formula & space group & theory & plasma frequency [eV] & rms Fermi velocity [×10⁵ m/s] & resistivity times mean free path [×10⁻¹⁶ Ω m²] & lowest plasma frequency [eV] & highest plasma frequency [eV] & resistivity times mean free path along best axis [×10⁻¹⁶ Ω m²] \\
\hline
Y2Ni2Pt5Al & P4/mbm & r²SCAN & 2.91 & 3.07 & 19.7 & 2.75 & 3.20 & 17.1 \\
Hf2Pt3Au3 & R32 & r²SCAN & 3.63 & 4.54 & 19.2 & 3.03 & 3.89 & 16.7 \\